Calculated properties

a Ge dangling bond (backed by two Ge and one O) near the interface of HfO2 on Ge(001) (0.4 Å into the Ge from interface 2, the lower (001) face of Ge against HfO2, total charge 0, reaction: among the atoms of Ge-H + HF, a step that breaks Ge-H, O-Hf, Hf-O, O-H and Hf-F and forms Ge-F, Hf-O and H-H) was studied in r²SCAN (remark: one path at one site in one model; a more direct path may be much lower; an end point may not be fully relaxed; may include a change elsewhere in the stack; more than one step, with one saddle converged; not checked against measurements), where its TS energy vs. isolated neutral passivated site + HF(g) equals 0.16 eV.